{"compound": "monoclinic ZrO2", "system": "Sr_Zr center, charge -1, spin 1/2, about C1 symmetry, nucleus: Zr with 7 O at 2.05 to 2.26 Å, 6.83 Å from the atom with the most spin", "method": "HSE", "remark": "this charge is never the stable one; the isotropic part lacks core polarization", "axial ⁹¹Zr hyperfine coupling b (A∥ = a + 2b) [MHz]": -0.24}
{"compound": "HfZrO4", "space_group": "Pc", "system": "Sc_Hf–Sc_Hf pair, polar orthorhombic phase, Hf and Zr in alternate (001) planes, charge -1, spin 1/2, about C1 symmetry, nucleus: Zr with 7 O at 2.04 to 2.25 Å, 2.25 Å from the atom with the most spin", "method": "PBEsol on HSE06 geometries", "remark": "this charge is never the stable one; the isotropic part lacks core polarization", "axial ⁹¹Zr hyperfine coupling b (A∥ = a + 2b) [MHz]": 0.35}